Simulation summary

compound, system, theory, Seebeck coefficient at 900 K (doping 1e+18 per cm³) [μV/K], Seebeck coefficient at 900 K (doping 1e+19 per cm³) [μV/K], Seebeck coefficient at 900 K (doping 1e+20 per cm³) [μV/K]
melilite-type MgBa2Ge2O7, conduction electrons, r2SCAN + SOC, -526, -330, -150